- rhombohedral Al<sub>2</sub>PAs (No. 160), (11-20) surface plane, d<sub>slab</sub> = 17.7 Å: LDA (remark: doubtful: it includes the strain energy of another functional's geometry) surface energy 1.0 J/m^2
- In3Al2GaN6 (Cm), (010) surface, 14.9 Å film: r2SCAN EA 4.2 eV
- monoclinic W<sub>2</sub>S<sub>3</sub>Se (No. 6), sheet, 2L: r2SCAN+rVV10 (remark: doubtful) EA 3.9 eV
- orthorhombic CdZn<sub>2</sub>Se<sub>3</sub> (No. 44), (010) surface plane, d<sub>slab</sub> = 18.7 Å: PBEsol+D3(BJ) surface energy 0.7 J/m^2
- orthorhombic SnGeN<sub>2</sub> (No. 46), (010) surface plane, d<sub>slab</sub> = 7.7 Å: PBEsol computed band gap 1.2 eV
- monoclinic SnGeSb<sub>2</sub>Te<sub>5</sub> (No. 8): PBEsol shortest interatomic distance 2.790 Å
- 1T-SnSe<sub>2</sub>, sheet, 3L: r2SCAN+rVV10 E<sub>vac</sub> − E<sub>VBM</sub> 6.2 eV
- tetragonal RuO<sub>2</sub> (No. 136), P-for-O substitution, sublattice concentration 1/16: PBE D(E) averaged from about 0.4 eV below to about 0.4 eV above E<sub>F</sub> 0.653 states/eV per atom